Simulation summary

[r2SCAN+rVV10] Hg3O2(SO4) in P3121: electron band mass = 0.36 m_e
[r2SCAN+rVV10] HfAgCsSe₃ in #11: electron band mass = 0.77 m_e
[r2SCAN+U] Ni2CoMn3(PO4)6 in P1: electron band mass = 8.30 m_e
[r2SCAN+U] MgFe₃O₁₃P₃ in #11: electron band mass = 3.60 m_e
[r²SCAN] indium trifluoride in #63: electron band mass = 0.53 m_e
[r²SCAN] Sc₂Se₂S in #12: electron band mass = 0.48 m_e
[r²SCAN] kiddcreekite WSnCu₆S₈: electron band mass = 0.25 m_e
[r2SCAN+rVV10] C₄H₇N₃O₃ in #14: electron band mass = 8.30 m_e
[r2SCAN+rVV10] RbCrTe2 in R3m: electron band mass = 0.40 m_e
[r²SCAN] germanium oxide in #5: electron band mass = 0.48 m_e
[r2SCAN+rVV10] LiUBr6 in C2/c: electron band mass = 26.00 m_e
[r²SCAN] Y3AlO6 in R-3: electron band mass = 1.70 m_e
[r²SCAN] SnZnTeO₆ in #150: electron band mass = 0.27 m_e
[r2SCAN+U] MoBaO₃ in #8: electron band mass = 4.80 m_e
[r2SCAN+rVV10] Rb₃Se₂S in #189: electron band mass = 0.42 m_e
[r²SCAN] Ag₂KF₄ in #15: electron band mass = 12.00 m_e
[r²SCAN] Th₃CeS₈ in #139: electron band mass = 14.00 m_e
[r²SCAN] Ti₂LiNa₃Se₆ in #12: electron band mass = 2.20 m_e
[r2SCAN+U+rVV10] NH₄Ti(C₂O₄)₂·2H₂O in #181: electron band mass = 8.70 m_e
[r2SCAN+rVV10] InRbS₂ in #140: electron band mass = 0.32 m_e
[r²SCAN] matlockite-type lanthanum oxide chloride: electron band mass = 0.82 m_e
[r²SCAN] tricalcium dinitride in #167: electron band mass = 0.31 m_e
[r²SCAN] EuAt2·2H2O in C2/c: electron band mass = 0.22 m_e
[r²SCAN] AlCoFeTi in #216: electron band mass = 0.86 m_e
[r2SCAN+rVV10] TcCd₂Br₈ in #12: electron band mass = 16.00 m_e
[r2SCAN+rVV10] Bi2MnSe4 in Fd-3m: electron band mass = 0.39 m_e
[r²SCAN] NaTiO₅As in #14: electron band mass = 1.70 m_e
[r2SCAN+rVV10] ZrY₂Na₂Se₆ in #12: electron band mass = 0.66 m_e
[r²SCAN] TlFr₂F₃ in #63: electron band mass = 0.53 m_e
[r²SCAN] ZnMgO₂ in #156: electron band mass = 0.29 m_e
[r²SCAN] SmTbS3 in Pnma: electron band mass = 0.39 m_e
[r²SCAN] Al₄MgS₇ in #31: electron band mass = 0.40 m_e